Computed values

r²SCAN on a learned potential's geometries predicts that an additional B atom in a-Ti35Si22N43 (averaged over cells) (remark: an unconverged hop may be higher; a learned potential made the glass) has a mean jump distance along the easiest infinite diffusion path of 1.3 Å.

B3LYP-D4/C-PCM predicts that IM3 in the aqueous-phase attack of H3PO4 on the Si-N bond of SiF3-NHCH3 (SiCN cluster model) (3 further explicit waters, etchant at 1 mol/L, associative path; at this point: adduct) has an internuclear distance of the scissile Si–N bond to the leaving group of 1.932 Å.

TASK on r²SCAN geometries predicts that La-substituted ZnO (P63mc, Zn-site dopant fraction 1.39%, dopant density 5.9×10²⁰ cm⁻³) (neutral dopants in a periodic supercell, undoped r2SCAN lattice parameters, without SOC) (remark: not checked against measurements) has an energy shift of the top of the valence band on doping, with the cores of the host atoms lined up of -0.004 eV, a remaining spectral weight at the top of the valence band of 95 %, a La-projected weight of the valence-band edge of 0.0 %, a CBM shift upon doping, with host-core alignment of 0.006 eV, a spectral weight retained by the conduction band edge of 97 % and a La character of the CBM of 0.6 %.

DFT-r2SCAN gives substitutional tantalum on the gallium site in zinc-blende GaAs (total spin moment of 0 μB in the +2 charge state and 1 μB in the +1 charge state) (remark: this method missed its lab check) a trap level E_t − E_v (2+/+) of 0.05 eV and a trap depth E_c − E_t (2+/+) of 0.91 eV.

DFT-r2SCAN gives a substitutional fluorine impurity (F_O) in low-density (5.24 g cm⁻³) amorphous InGaZnO4 (remark: a learned potential made the glass; not checked against measurements; a lower hop is often missed; one hop doesn't show how mobile it is) a σ over sites of the minimum single-hop migration barrier, F at q = +1 of 0.66 eV.

ωB97M-V/SMD//B3LYP-D4 gives the first transition state in the aqueous cleavage of the Si-H bond of Si(CH3)3-H (a cluster model of hydrogen-rich SiC or SiCO) by OH⁻ (3 further explicit waters, etchant at 1 mol/L, associative path; at this point: Si-O forms) a Wiberg bond index (WBI) for the Si-H bond to the departing group of 0.74, an IAO atomic charge at the Si centre of 1.24 e, an IAO atomic charge on the departing H atom of -0.30 e and a Si-O WBO (bond being formed) of 0.19.

DFT-PBEsol predicts that HfO2 with the monoclinic P21/c structure, Y acceptors on 12.5% of the cation sublattice, O-site vacancies (3.12%) providing charge compensation (+2% biaxial strain relative to the polar phase's (001) plane, lowest-energy orientation for this phase, one Hf28Y4O62 SQS cell) (remark: not checked against measurements) has a shortest cell edge in the pseudocubic setting of 5.154 Å, a middle pseudocubic lattice parameter of 5.156 Å and a long-axis lattice parameter of the pseudocubic cell of 5.344 Å.

DFT-r2SCAN gives an O atom (bonded to 2 In and 2 Zn; to 2 In and 1 Zn without the defect; 2.69 Å from the defect) at an O vacancy holding two H (charge +2; as one H on metal and a hydroxyl; the missing O was bonded to 3 In and 1 Zn; nearest metals Zn at 1.7 Å, In at 2.0 Å, In at 2.6 Å, In at 3.0 Å and In at 3.6 Å) in amorphous In-Zn-O with In:Zn = 1:3 (remark: such values missed their lab check; a learned potential made the glass; the sign means little, as η is near 1) a ¹⁷O QCC (C_Q) of 2.43 MHz and a quadrupolar asymmetry of 0.90.

ωB97M-V//ωB97X-D3(BJ) gives the gas-phase conversion of MoOCl2I2 to MoOClI3 via protonolysis by HI with release of HCl an Eckart transmission coefficient for the highest-energy transition state at 100 °C of 1.1, an Eckart transmission coefficient for the highest-energy transition state at 200 °C of 1, an Eckart transmission coefficient for the highest-energy transition state at 300 °C of 1 and an Eckart transmission coefficient for the highest-energy transition state at 400 °C of 1.

LAK ΔSCF on r²SCAN geometries predicts that an O atom (neighbours Ga at 1.87 Å (which has 5 O), Ga at 1.90 Å (3 O), Ga at 1.91 Å (3 O); 2.25 Å from the defect) at an O vacancy with one H 2.8 Å away (charge -1; as H on metal; the missing O was bonded to 3 Ga; the metals nearest to the vacant site are Ga at 1.5 Å, Ga at 1.6 Å, Ga at 2.3 Å, Ga at 2.9 Å and Ga at 3.1 Å) in amorphous Ga-Zn oxide (Ga:Zn = 5:1) (remark: not checked against measurements; a learned potential made the glass; metals trap two of the electrons; without the cell's charged background, about 0.2 eV higher per unit of positive charge) has an O 1s core-level binding energy shift relative to the O average in the defect-free film of -0.68 eV.

DFT-r2SCAN predicts that V_O defect in the interface region of Al2O3 on In0.5Ga0.5As(110) (3.3 Å into the amorphous Al2O3 from interface 2, the lower (110) face of In0.5Ga0.5As against Al2O3, at a site bonded to 3 Al, Fermi level at the VBM of In0.5Ga0.5As, against O2 molecules) (remark: one site in one model; not checked against measurements) has a defect formation energy E_f for q = 0 of 6.64 eV.

DFT-r2SCAN gives a pair made of substitutional nitrogen on the phosphorus site and a vacancy on the phosphorus sublattice in cubic InP in No. 216 (charge +1, C1 symmetry, local vibrational mode: the highest of 3, mainly a stretch of In-N) (remark: the structure may be metastable in r2SCAN) a mode frequency (harmonic) of 487 cm⁻¹, a harmonic wavenumber for a supercell of 64 lattice sites with single-k-point sampling of 496 cm⁻¹ and a harmonic vibrational frequency with the defect's ¹⁴N replaced by ¹⁵N of 472 cm⁻¹.

rev-vdW-DF2 predicts that Pt(CO) adsorbed on Si-terminated PtSi(011) (axes b < a < c) precovered with 5.1 Cl per nm² (1.58 nm² cell) (remark: the surface itself rearranges) has a shortest Pt-Si distance (adsorbate Pt, surface Si) of 2.34 Å, a shortest platinum-platinum bond from adsorbate to surface of 2.82 Å, a Pt-C bond length of the adsorbed species of 1.89 Å and a C-O bond length of the adsorbed species of 1.15 Å.

RPBE predicts that diffusion of Te along the fcc Rh Σ5 (310)[001] symmetric tilt GB (remark: the same calculation in r2SCAN missed its lab check) has a migration energy of the Te–vacancy pair on Rh sites along [001] of 1.24 eV, a migration energy of the Te–vacancy pair on Rh sites along [1-30] of 1.36 eV and a Te interstitial(cy) migration barrier along [1-30] of 0.67 eV.

r²SCAN ΔSCF on r²SCAN+rVV10 geometries gives an F atom (bonded to Si of the surface) of reacted ClF3 (split into ClF2HO (with OH from the slab, with no bond to the surface) and F (on Si)) on (101) face of alpha-cristobalite SiO2 carrying 4.9 hydroxyls per square nanometre as single silanols (θ = 0.61 nm⁻²) (remark: not checked against measurements; other products may be lower) a F 1s chemical shift referenced to gas-phase ClF3, mean of 3 F bonded to Cl of -0.63 eV, a ΔBE_i(F 1s) vs. gas-phase ClF3 (F bonded to Cl), mean over 3 such atoms of -0.78 eV and a screening-induced part of the F 1s core-level shift relative to the average of 3 F atoms bonded to Cl in free ClF3 molecules of 0.15 eV.

DFT-PBEsol predicts that the band of the umbrella of CH3 bonded to Si (one mode per cell) at the reacting site after the step SiHMe3 → SiMe3* + H* on pristine Mo(110) (simulation cell of 1.1 nm²) (remark: such values missed their lab check in r2SCAN+rVV10; the product may have lower forms) has a harmonic normal-mode frequency of 1181 cm⁻¹.